Computed values

compound	system	theory	remark	energy of the parent bulk crystal relative to the bulk monoclinic (P21/c) phase [meV per cation]
a free-standing (001) film of 2 cation layers cut from monoclinic (P21/c) Hf0.5Zr0.5O2	Hf and Zr in alternate planes, bare	HSE06 on r2SCAN+rVV10 geometries	not checked against measurements	0.1
isolated slab with 2 metal-atom layers built from bulk P42/nmc ZrO2 in the (101) orientation	indices referred to a 3.6 × 3.6 × 5.2 Å cell, in-plane lattice parameters optimized, as-cut areas used, clean surfaces	PBEsol on r2SCAN+rVV10 geometries	not checked against measurements	78.7
a free-standing (110) film of 8 cation layers cut from tetragonal (P42/nmc) HfO2	indexed on a 3.6 × 3.6 × 5.2 Å cell, with 2 × (O replaced by 2 F) on each face per 26 Å² cell	PBEsol on r2SCAN+rVV10 geometries	not checked against measurements	134.8